crystal; symmetry; method; remark; energy of mixing ΔE_mix (reference states: Cd3Hg2SeTe4 and Cd3Zn2SeTe4, both in space group I-4m2) [meV/atom]
Cd6ZnHg3Se2Te8; C2; PBE; doubtful: it relaxed to a cell whose proportions differ from the given one's by over 8%; 0.665